Computed values

DFT-r2SCAN predicts that orthorhombic calcium tantalum nitride (Ca₂TaN₃) [Cmc2₁, #36] has a modulus of rigidity of 41 GPa and a modulus of elasticity in tension of 107 GPa.
DFT-r2SCAN gives Zr4CoNi [I422] a modulus of rigidity of 24 GPa and a modulus of elasticity in tension of 68 GPa.
r2SCAN+rVV10 gives NaAsSe2 [Cc] a modulus of rigidity of 10 GPa and a modulus of elasticity in tension of 26 GPa.
DFT-r2SCAN gives YPd3S4 [Pm-3n] a modulus of rigidity of 29 GPa and a modulus of elasticity in tension of 80 GPa.
r2SCAN+rVV10 gives trigonal Al₂KGeAs [P-3m1, #164] a modulus of rigidity of 32 GPa and a modulus of elasticity in tension of 78 GPa.
r2SCAN+U predicts that MnGaV2O8 [P-1] has a modulus of rigidity of 57 GPa and a modulus of elasticity in tension of 150 GPa.
DFT-r2SCAN predicts that TaNb2HO3 [P4/mmm] has a modulus of rigidity of 152 GPa and a modulus of elasticity in tension of 385 GPa.
r2SCAN+rVV10 predicts that orthorhombic Mg₃Te₂Se [Imm2, #44] has a modulus of rigidity of 14 GPa and a modulus of elasticity in tension of 39 GPa.
r2SCAN+rVV10 predicts that tetragonal Ga₂CdGeN₄ [I-42m, #121] has a modulus of rigidity of 91 GPa and a modulus of elasticity in tension of 233 GPa.
DFT-r2SCAN gives tetragonal copper gold tantalum telluride (Cu₂AuTaTe₄) [P-42m, #111] a modulus of rigidity of 21 GPa and a modulus of elasticity in tension of 52 GPa.
r2SCAN+rVV10 gives tetragonal thallium yttrium sulfide (TlYS₄) [I4/mcm, #140] a modulus of rigidity of 27 GPa and a modulus of elasticity in tension of 70 GPa.
DFT-r2SCAN gives TaBP2O9 [P2/c] a modulus of rigidity of 48 GPa and a modulus of elasticity in tension of 114 GPa.
r2SCAN+rVV10 predicts that tetragonal zinc beryllium telluride (ZnBe₃Te₄) [I-42m, #121] has a modulus of rigidity of 37 GPa and a modulus of elasticity in tension of 92 GPa.
DFT-r2SCAN predicts that NaLi2Sn [Fm-3m] has a modulus of rigidity of 17 GPa and a modulus of elasticity in tension of 43 GPa.
r2SCAN+rVV10 gives rhombohedral Th₂SBr₂ [R-3m, #166] a modulus of rigidity of 15 GPa and a modulus of elasticity in tension of 39 GPa.
r2SCAN+U gives hexagonal ScMo₃O₈H [P6₃mc, #186] a modulus of rigidity of 72 GPa and a modulus of elasticity in tension of 186 GPa.
DFT-r2SCAN gives trigonal iridium germanide (Ir₃Ge₂) [P-3m1, #164] a modulus of rigidity of 75 GPa and a modulus of elasticity in tension of 203 GPa.
DFT-r2SCAN gives tetragonal Pd₆Zn₅ intermetallic [I4/mmm, #139] a modulus of rigidity of 56 GPa and a modulus of elasticity in tension of 151 GPa.
DFT-r2SCAN gives GaAl3O6 [P-1] a modulus of rigidity of 104 GPa and a modulus of elasticity in tension of 266 GPa.
DFT-r2SCAN gives orthorhombic scandium niobium boride (ScNbB₄) [Immm, #71] a modulus of rigidity of 248 GPa and a modulus of elasticity in tension of 559 GPa.
DFT-r2SCAN predicts that orthorhombic magnesium platinum silicide (MgPtSi) [Pnma, #62] has a modulus of rigidity of 37 GPa and a modulus of elasticity in tension of 102 GPa.
DFT-PBEsol gives cubic barium hafnium niobium oxide (Ba₂HfNbO₆) [Fm-3m, #225] a modulus of rigidity of 96 GPa and a modulus of elasticity in tension of 245 GPa.
r2SCAN+rVV10 predicts that rhombohedral rubidium sodium niobium selenide (RbNaNb₂Se₄) [R3m, #160] has a modulus of rigidity of 43 GPa and a modulus of elasticity in tension of 107 GPa.
r2SCAN+rVV10 predicts that KY4Bi2Te3 [R-3m] has a modulus of rigidity of 28 GPa and a modulus of elasticity in tension of 70 GPa.